DFT (r2SCAN) gives an O atom (of a hydroxyl; neighbours In at 2.13 Å (which has 4 O), In at 2.25 Å (6 O), In at 2.40 Å (6 O); H at 0.978 Å; 0.98 Å from the defect) at an O vacancy holding two H (charge +2; as one H on metal and a hydroxyl; the missing O was bonded to 2 In and 2 Zn; nearest metals In at 1.9 Å, In at 2.1 Å, Zn at 2.4 Å, Zn at 3.1 Å and Ga at 3.6 Å) in InGaZnO4 (amorphous, low density, 5.53 g/cm³) (remark: not checked against measurements; a learned potential made the glass; without the cell's charged background, about 0.2 eV higher per unit of positive charge; with the core hole its sign may differ) an initial-state ΔBE(O 1s) vs. the O mean in the defect-free film of 1.26 eV and an initial-state O 1s core-level binding energy shift relative to the same atom in the defect-free structure of 1.87 eV.

transition-state theory on HSE06-D3(BJ)//r²SCAN+rVV10 predicts that SiH3Cl adsorbed on Cl/Si(100)-(2×1) at one Cl per dimer atom (supercell area 1.18 nm², p_gas = 10 Pa) (remark: not checked against measurements) has a log10 θ_mol,eq (fractional, non-reactive) at 250 °C of -8.9.